Simulation summary

crystal & system & functional & remark & mean S-Au ICOHP (added S bonded to 3 Au) [eV] & mean S-Au bond order ICOBI (added S bonded to 3 Au) \\
\hline
initially unpassivated gold (100) surface with sulfur adsorbed to an areal density of 17.8 atoms/nm² & cell area 1.34 nm² & r2SCAN+rVV10 & a rebuilt layer, which a real surface needn't reach; from a provisional projection & -2.98 & 0.47 \\